Calculated properties

Compound  Method  Remark  Result
SiH₃I_ads → SiH₂I_ads + H_ads on silicon-terminated NbSi₂(10-12)  rev-vdW-DF2  it probably has a faster way to split; the saddle is mainly another motion than the bond's breaking  Si-H distance in the transition state (breaking bond) 1.51 Å; magnitude of the transition state's imaginary frequency (rigid slab) 23 cm-1; net Bader charge on the adsorbate in the transition state 0.01 e; zero-point correction to the forward barrier -0.02 eV
scission of SiH₃* into SiH₂* and H* on the (011) face of IrSi terminated by Si (axes b < a < c)  rev-vdW-DF2  the saddle is mainly another motion than the bond's breaking; further bonds break past the saddle  Si-H distance in the transition state (breaking bond) 2.49 Å; magnitude of the transition state's imaginary frequency (rigid slab) 88 cm-1; net Bader charge on the adsorbate in the transition state 0.68 e; zero-point correction to the forward barrier -0.07 eV
dissociation of adsorbed SiHCH₃ into SiCH₃* and H* on Si-terminated C54 TiSi₂(111)  rev-vdW-DF2  -  Si-H distance in the transition state (breaking bond) 2.35 Å; magnitude of the transition state's imaginary frequency (rigid slab) 448 cm-1; net Bader charge on the adsorbate in the transition state -0.43 e; zero-point correction to the forward barrier -0.08 eV
SiH₃N(CH₃)₂* → SiH₂N(CH₃)₂* + H* on the Si-terminated tetragonal WSi₂(112) surface  rev-vdW-DF2  the saddle has no imaginary mode on a rigid slab  Si-H distance in the transition state (breaking bond) 1.71 Å; net Bader charge on the adsorbate in the transition state -0.53 e; zero-point correction to the forward barrier -0.09 eV
SiHI(ads) → SiI(ads) + H(ads) on NiSi(010) (Ni/Si termination, b < a < c)  rev-vdW-DF2  -  Si-H distance in the transition state (breaking bond) 2.44 Å; magnitude of the transition state's imaginary frequency (rigid slab) 332 cm-1; net Bader charge on the adsorbate in the transition state 0.01 e; zero-point correction to the forward barrier -0.06 eV
dissociation of adsorbed SiHOC(CF₃)(CHC(CF₃)(O)) into adsorbed SiOC(CF₃)(CHC(CF₃)(O)) and an adsorbed H atom on the (111) surface of Ir  rev-vdW-DF2  -  Si-H distance in the transition state (breaking bond) 1.58 Å; magnitude of the transition state's imaginary frequency (rigid slab) 475 cm-1; net Bader charge on the adsorbate in the transition state 0.29 e; zero-point correction to the forward barrier -0.04 eV
the reaction SiH2I* → SiHI* + H* on Ru/Si-terminated CsCl-type RuSi(110)  rev-vdW-DF2  -  Si-H distance in the transition state (breaking bond) 1.73 Å; magnitude of the transition state's imaginary frequency (rigid slab) 39 cm-1; net Bader charge on the adsorbate in the transition state -0.02 e; zero-point correction to the forward barrier -0.07 eV
*SiH₄ → *SiH₃ + *H on the Co/Si-terminated CoSi(100) facet  rev-vdW-DF2  the saddle has no imaginary mode on a rigid slab; it probably has a faster way to split; the saddle is mainly another motion than the bond's breaking  Si-H distance in the transition state (breaking bond) 1.93 Å; net Bader charge on the adsorbate in the transition state -0.07 e; zero-point correction to the forward barrier -0.03 eV
the reaction cyclo[CH(SiH3)CHCHCHCH]* → cyclo[CH(SiH2)CHCHCHCH]* + H* on Si-terminated tetragonal MoSi2(112)  rev-vdW-DF2  -  Si-H distance in the transition state (breaking bond) 1.54 Å; magnitude of the transition state's imaginary frequency (rigid slab) 104 cm-1; net Bader charge on the adsorbate in the transition state -1.13 e; zero-point correction to the forward barrier -0.03 eV
reaction cyclo[CH(SiH3)CHCHCHCH]* → cyclo[CH(SiH2)CHCHCHCH]* + H* on Si-terminated TiSi(210) (axes b < c < a)  rev-vdW-DF2  -  Si-H distance in the transition state (breaking bond) 1.93 Å; magnitude of the transition state's imaginary frequency (rigid slab) 367 cm-1; net Bader charge on the adsorbate in the transition state -1.22 e; zero-point correction to the forward barrier -0.11 eV
SiH₃N(CH₃)₂_ads → SiH₂N(CH₃)₂_ads + H_ads on silicon-terminated NiSi₂(111)  rev-vdW-DF2  -  Si-H distance in the transition state (breaking bond) 1.58 Å; magnitude of the transition state's imaginary frequency (rigid slab) 63 cm-1; net Bader charge on the adsorbate in the transition state -0.30 e; zero-point correction to the forward barrier -0.05 eV
the reaction SiH(CH3)2* → Si(CH3)2* + H* on Mo(110)  rev-vdW-DF2  -  Si-H distance in the transition state (breaking bond) 2.05 Å; magnitude of the transition state's imaginary frequency (rigid slab) 474 cm-1; net Bader charge on the adsorbate in the transition state -0.48 e; zero-point correction to the forward barrier -0.08 eV
Si₂H₆* → SiH₃SiH₂* + H* on Cu(111)  rev-vdW-DF2  it probably has a faster way to split  Si-H distance in the transition state (breaking bond) 2.06 Å; magnitude of the transition state's imaginary frequency (rigid slab) 533 cm-1; net Bader charge on the adsorbate in the transition state -0.02 e; zero-point correction to the forward barrier -0.09 eV
scission of SiH₃* into SiH₂* and H* on the (011) face of PtSi terminated by Si (axes b < a < c)  rev-vdW-DF2  the saddle has no imaginary mode on a rigid slab  Si-H distance in the transition state (breaking bond) 1.77 Å; net Bader charge on the adsorbate in the transition state 0.13 e; zero-point correction to the forward barrier -0.03 eV
the reaction SiHF2* → SiF2* + H* on Rh(211)  rev-vdW-DF2  the saddle is mainly another motion than the bond's breaking  Si-H distance in the transition state (breaking bond) 1.51 Å; magnitude of the transition state's imaginary frequency (rigid slab) 28 cm-1; net Bader charge on the adsorbate in the transition state 0.23 e; zero-point correction to the forward barrier -0.01 eV